Formula & System & Method & Remark & Result \\
\hline
bare ruthenium(0001) & full inhibitor layer of chlorotrimethylsilane (bound by SiMe3Cl → SiC3H8Cl* + ½ H2), supercell area 1.57 nm², surface density 1.9 molecules per nm² & optB88-vdW//r2SCAN+rVV10 & r2SCAN+rVV10 missed its lab check on layers' densities and losses; a denser layer of further products may form; a molecule has in effect broken; another form might fill its gaps & average ΔE of reaction per molecule -0.87 eV \\
bare Mo(110) & full inhibitor layer of hexamethyldisilazane (bound by SiMe3(NHSiMe3) → SiC3H10N* + SiC3H9*), 1.54 nm² cell, 1.3 molecules per nm² & RPBE//r2SCAN+rVV10 & r2SCAN+rVV10 missed its lab check on layers' densities and losses & average ΔE of reaction per molecule -0.09 eV; reaction energy of putting back the most weakly held molecule 0.05 eV \\
bare tungsten(110) & full inhibitor layer of benzenethiol (bound by PhSH → C6H5* + S* + ½ H2), supercell area 1.48 nm², surface density 2.0 molecules per nm² & rev-vdW-DF2//r2SCAN+rVV10 & r2SCAN+rVV10 missed its lab check on layers' densities and losses; the first product reacted further; this form may be reached only by further steps & average ΔE of reaction per molecule -5.13 eV; reaction energy of putting back the most weakly held molecule -4.55 eV \\
a-SiO$_{2}$ slab with 4.1 surface OH per nm² & full inhibitor layer of hexanethiol (bound by HexSH + OH* → C6H13S* + H2O), supercell area 1.45 nm², surface density 3.4 molecules per nm² & r2SCAN+rVV10 & this method missed its lab check on layers' densities and losses; one patch of a glass that a learned potential made; the full layer is unfavourable at 200 °C and 100 Pa; the slab has a lower form; this layer may not form & average ΔE of reaction per molecule 0.26 eV; reaction energy of putting back the most weakly held molecule 0.35 eV \\
bare TiN(100) & full inhibitor layer of butylamine (bound by BuNH2 → C4H10N* + ½ H2), 1.78 nm² cell, 5.6 molecules per nm² & RPBE//r2SCAN+rVV10 & r2SCAN+rVV10 missed its lab check on layers' densities and losses & average ΔE of reaction per molecule 0.35 eV; reaction energy of putting back the most weakly held molecule 0.91 eV \\
amorphous Si$_{3}$N$_{4}$ with 4.3 NH$_{2}$ and 4.3 NH per 100 Å² of surface & full inhibitor layer of isopropanol (bound by iPrOH → C3H7O* + H*, opening a bond of the surface), supercell area 1.16 nm², surface density 1.7 molecules per nm² & r2SCAN+rVV10 & this method missed its lab check on layers' densities and losses; one more molecule would fit; one patch of a glass that a learned potential made; sensitive to the site; the slab has a lower form; this layer may not form & average ΔE of reaction per molecule -1.74 eV; reaction energy of putting back the most weakly held molecule -1.60 eV \\
a-Al$_{2}$O$_{3}$ slab with 7.2 surface OH per nm² & full inhibitor layer of hexamethyldisilazane (bound by SiMe3(NHSiMe3) + H* → SiC3H9* + SiC3H11N), supercell area 1.11 nm², surface density 2.7 molecules per nm² & r2SCAN+rVV10 & this method missed its lab check on layers' densities and losses; one patch of a glass that a learned potential made; the slab has a lower form; this layer may not form & average ΔE of reaction per molecule -0.88 eV; reaction energy of putting back the most weakly held molecule -0.78 eV \\
bare copper(110) & full inhibitor layer of aniline (bound by aniline → C6H6N* + ½ H2), supercell area 1.08 nm², surface density 3.7 molecules per nm² & optB88-vdW//r2SCAN+rVV10 & r2SCAN+rVV10 missed its lab check on layers' densities and losses & average ΔE of reaction per molecule -0.99 eV; reaction energy of putting back the most weakly held molecule -1.13 eV \\